{"formula": "Hf2ZrPt4Sb4", "sg": "I-42m, No. 121", "case": "point defect V_Hf", "xc": "r2SCAN with HSE06 band edges", "N_unpaired (q = -3)": 1, "N_unpaired (q = -4)": 0.00}
{"formula": "CaPd2Si2", "sg": "I4/mmm, No. 139", "case": "(001) facet, Ca-terminated, with Si beneath and, on the other side, Si-terminated, with 2 Pd beneath", "xc": "r²SCAN", "average surface formation energy [J m-2]": 1.34, "average isotropic surface stress (positive = tensile) [N/m]": -0.1}
{"formula": "CaZn2As2", "sg": "P-3m1, No. 164", "case": "point defect Ca_Zn, growth conditions most conducive to defect formation", "xc": "r2SCAN with HSE06 band edges", "midgap formation energy [eV]": 1.11}
{"formula": "L12 Cu3Al", "sg": "Pm-3m, No. 221", "case": "dilute solid solution of palladium", "xc": "r²SCAN", "remark": "it replaces Cu; with a chemical potential of -0.06 eV for the replaced atom", "impurity solution energy relative to its pure element [eV]": -0.80}
{"formula": "GaMoO4", "sg": "I41md, No. 109", "case": "(310) facet, terminated by 2 O, with GaMo beneath, from the bulk band edges", "xc": "r2SCAN+U", "electron affinity χ [eV]": 4.62}
{"formula": "CuAlTeS", "sg": "I212121, No. 24", "case": "(110) facet, CuAlTe2-terminated, with CuAlS2 beneath, from the bulk band edges", "xc": "r²SCAN", "electron affinity χ [eV]": 4.13}
{"formula": "zinc blende gallium antimonide", "case": "fluorine hopping between interstitial positions, q = -1", "xc": "r²SCAN", "remark": "not checked against measurements", "migration energy for three-dimensional diffusion [eV]": 0.68}
{"formula": "Cs3HgBr5", "sg": "Pnma, No. 62", "case": "(011) facet, Br-terminated, with Br and Cs beneath", "xc": "r2SCAN+rVV10", "outward relaxation of surface Br atoms relative to the slab center [angstrom]": -0.46}
{"formula": "alpha-quartz silica", "case": "C_O–As_Si pair", "xc": "HSE", "remark": "As_Si–C_O(+1) can rearrange into a lower defect; As_Si–C_O can rearrange into a lower defect", "trap level Et − Ev (0/+1) [eV]": 3.00, "trap depth Ec − Et (0/+1) [eV]": 4.79}
{"formula": "Fe8Al", "sg": "I4/mmm, No. 139", "case": "(110) facet, Fe2Al-terminated, with 3 Fe beneath and, on the other side, terminated by 3 Fe, with 3 Fe beneath", "xc": "r²SCAN", "average surface formation energy [J m-2]": 2.27, "average isotropic surface stress (positive = tensile) [N/m]": 1.7}
{"formula": "LaY7O12", "sg": "C2/c, No. 15", "case": "point defect Y_i", "xc": "r2SCAN with HSE06 band edges", "remark": "further charges may be stable", "N_unpaired (q = +3)": 0.00, "N_unpaired (q = +2)": 1, "N_unpaired (q = +1)": 2, "N_unpaired (q = -1)": 2, "N_unpaired (q = -2)": 1, "N_unpaired (q = -3)": 2}
{"formula": "SrZrN2", "sg": "R-3m, No. 166", "case": "(10-17) facet, terminated by a half layer of Sr, with N beneath, from the bulk band edges", "xc": "r²SCAN", "electron affinity χ [eV]": 1.76}
{"formula": "CaCoN3", "sg": "C2/m", "case": "(11-1) surface, ending in N over N and CaCoN, from the bulk band edges", "xc": "r²SCAN", "valence band maximum below the vacuum level [eV]": 3.56}
{"formula": "chalcopyrite silver indium telluride", "case": "point defect Mg_In", "xc": "HSE", "trap level Et − Ev (-1/0) [eV]": 0.03, "trap depth Ec − Et (-1/0) [eV]": 0.96}
{"formula": "CoBO3", "sg": "R-3c", "case": "F on O's site", "xc": "r2SCAN with HSE06 band edges", "trap level Et − Ev (0/+1) [eV]": 1.64, "trap depth Ec − Et (0/+1) [eV]": 1.63}
{"formula": "Zr3Ge", "sg": "P42/n, No. 86", "case": "dilute solid solution of phosphorus", "xc": "r²SCAN", "remark": "it replaces Ge", "enthalpy of dissolution per solute atom at saturation [eV]": -0.02, "volume change [Å³ per solute atom]": -5.6}
{"formula": "monoclinic zirconia", "case": "F_O–C_O pair", "xc": "r²SCAN", "E_bind (C_O[-2] + F_O[+1] ⇌ (C_O–F_O)[-1], positive if bound) [eV]": 0.62}
{"formula": "lanthanum copper oxysulfide", "sg": "P4/nmm, No. 129", "case": "point defect Mg_Cu, growth conditions most conducive to defect formation", "xc": "r2SCAN with HSE06 band edges", "remark": "further charges may be stable", "defect formation energy at the valence band maximum (q = +1) [eV]": 0.49, "defect formation energy at the valence band maximum (q = -1) [eV]": 5.50}
{"formula": "zinc-blende GaP", "sg": "F-43m", "case": "interstitial Ga", "xc": "DD-RSH-CAM", "remark": "further charges may be stable", "zero-phonon line for electron capture in charge state +2 [eV]": 1.48, "Franck–Condon shift for electron capture at charge +2 [eV]": 0.11, "average vibrational quantum for electron capture by a centre of charge +2 [meV]": 34, "lower bound on the HR factor for electron capture at charge +2": 3.2, "configuration-coordinate crossing-point barrier for electron capture by the +2 charge state [eV]": 4.45, "PL peak position for radiative electron capture by the +2 charge state [eV]": 1.37}
{"formula": "Ca2CoSbO6", "sg": "P21/c, No. 14", "case": "(10-1) facet, terminated by 2 O, with O beneath, from the bulk band edges", "xc": "r2SCAN+U", "electron affinity χ [eV]": 4.63}
{"formula": "Sr5Cd2Sb5F", "sg": "Cmcm, No. 63", "case": "(001) facet, Sr-terminated, with Cd beneath and, on the other side, Sb-terminated, with Sr2SbF beneath", "xc": "r2SCAN+rVV10", "average surface formation energy [J m-2]": 0.90, "average isotropic surface stress (positive = tensile) [N/m]": 0.5}
{"formula": "Sc2TeS2", "sg": "Immm, No. 71", "case": "point defect V_S", "xc": "r2SCAN+rVV10 with HSE06 band edges", "remark": "further charges may be stable", "ZPL energy for hole capture by the +1 charge state [eV]": 0.86, "reorganisation energy λ for hole capture by a centre of charge +1 [eV]": 0.51, "average phonon energy ⟨ħω⟩ for hole trapping at a defect of charge +1 [meV]": 27, "Huang–Rhys factor (lower bound) for hole capture in the +1 charge state": 19.0, "classical energy barrier for hole capture by multiphonon emission at charge +1 [eV]": 0.06}
{"formula": "CsGaSe3", "sg": "P21/c", "case": "As on Se's site, site 4e at 0.05 0.68 0.86", "xc": "r2SCAN+rVV10 with HSE06 band edges", "N_unpaired (q = +1)": 0.00, "N_unpaired (q = 0)": 1, "N_unpaired (q = -1)": 0.00}
{"formula": "C", "sg": "Fd-3m", "case": "Fe migration by the interstitial mechanism, diamond-cubic, charge +1, unpaired electrons: 1", "xc": "HSE", "migration barrier in all three dimensions [eV]": 1.13}